cubic scandium oxide (No. 206), point defect Se$_\text{O}$
functional: r2SCAN with HSE06 band edges
remark: a further charge may be stable; a charge may not be stable
q$_{min}$ (lowest stable charge state): -2 e